[ωB97M-V/SMD//B3LYP-D4 with no outer waters] [Fe(H₃SiO₄)(H₂O)₅]²⁺ in aqueous solution, octahedral, sextet, ligand bound by 1 O, protonated at O ×3; ligand, in any protonation state: silicate: Wiberg bond order from Fe to the ligand's O = 0.60, lowest Wiberg bond order from Fe to water = 0.20, highest Wiberg bond order from Fe to water = 0.23